DFT results

| formula | symmetry | system | method | remark | result |
|---|---|---|---|---|---|
| excess Zn atom in non-crystalline W50Si20N30 | - | geometry-optimized from the largest cavities, site average | DFT (r2SCAN) | a learned potential made the glass | electrons lost by Zn at the lowest-barrier hop's transition state (Bader analysis) 0.24 e; Bader volume of Zn at the saddle point of the lowest-barrier hop 12.1 Å^3; on-site magnetic moment of zinc at the saddle point of the lowest-activation-energy hop 0 μ_B; Zn nearest-neighbor distance in the transition state of the easiest hop 2.16 angstrom |
| excess Zn atom in non-crystalline La2O3 | - | in charge state +2, mean value across supercells | DFT (r2SCAN) | a learned potential made the glass | Zn Bader charge, initial configuration of migration 1.20 e; N↑ − N↓ in the initial state of migration 0.0 μ_B; dNN(Zn) in the initial state of migration 1.93 angstrom; initial-state strain energy of the glass matrix for migration 2.39 eV |
| zinc blende ZnSe | #216 | complex of a selenium vacancy defect and a zinc vacancy defect, charge -2, atom: Zn with 3 Se at 2.55 to 2.61 Å and 2 Zn at 2.89 Å, 1.8 Å from the defect | DFT (r2SCAN) | - | ground-state partial charge on zinc from Bader analysis 0.57 e; Bader charge difference Δq of Zn (defective minus pristine crystal) -0.23 e |
| hexagonal niobium mononitride | #187 | vacancy-mediated migration of zinc, replacing niobium, with a niobium-site vacancy as its partner | DFT (r2SCAN) | - | Bader charge on Zn in the most stable configuration 0.97 e; m_Zn, lowest-energy state 0.05 μ_B; ground-state relaxation volume -5.8 Å^3; shortest Zn–N interatomic distance in the most stable configuration 2.21 angstrom; shortest Zn–Nb interatomic distance in the most stable configuration 2.76 angstrom |
| (0001) face of wurtzite-structure ZnO after hydroxylation, carrying 5.6 OH bridges per nm² | - | surface Zn atom (bonded to 4 O; 1.3 Å below the adsorbate-free surface's top heavy atom; Zn-O 1.95 to 2.03 Å) beside the adsorbed product of the step OH* + AcOH → OAc* + H2O, adsorbate coverage of 0.92 per nm² | r2SCAN on r2SCAN+rVV10 geometries | the slab has an unscreened polarization field; the product may have lower forms | initial-state Bader charge of Zn (no core hole) 1.28 e; QTAIM charge of Zn in the presence of the core hole, including the hole's charge 1.86 e |
| bare Ru(0001) | - | Zn atom (bonded to 2 C, and to 2 Ru of the surface) of intact adsorbed ZnMe2, coverage 0.99 per nm² | r2SCAN on r2SCAN+rVV10 geometries | at best metastable, as a reacted form is lower | initial-state Bader charge of Zn (no core hole) 0.67 e; QTAIM charge of Zn in the presence of the core hole, including the hole's charge 1.05 e; Bader electrons gained by the adsorbate upon core-hole creation (overestimates the charge transfer) 0.67 |
| cubic nickel disilicide | #225 | zinc replacing nickel | DFT (r2SCAN) | - | Bader charge on Zn -0.17 e; Zn site moment, m(Zn) 0 μ_B; nearest Zn–Si separation 2.44 angstrom |
| cubic zinc(II) sulfide | - | complex of an interstitial hydrogen atom and an interstitial hydrogen atom, in the q = 0 charge state | DFT (r2SCAN) | - | average partial charge from Bader analysis of 4 zinc atoms 2.4 Å away from the defect center 0.95 e; average partial charge from Bader analysis of 6 sulfur atoms 2.7 Å away from the defect center -0.93 e; average partial charge from Bader analysis of 6 zinc atoms 4.5 Å away from the defect center 0.94 e |